[r2SCAN + spin-orbit coupling] C₁₈H₂₆K₂N₂O₄S₄ [P1̄], CB electrons: thermopower at 600 K for a doping level of 1e+18 cm⁻³ = -730 μV K⁻¹, thermopower at 600 K for a doping level of 1e+19 cm⁻³ = -532 μV K⁻¹, thermopower at 600 K for a doping level of 1e+20 cm⁻³ = -333 μV K⁻¹, thermopower at 600 K for a doping level of 1e+21 cm⁻³ = -130 μV K⁻¹
[DFT-r2SCAN] Cd1 O2 Zn1 [P4̄m2]: frequency of the strongest IR mode = 352 cm-1, highest infrared intensity among the vibrational modes = 1409 km/mol, IR intensity summed over all modes = 2225 km/mol, highest polar longitudinal optical phonon frequency = 500 cm-1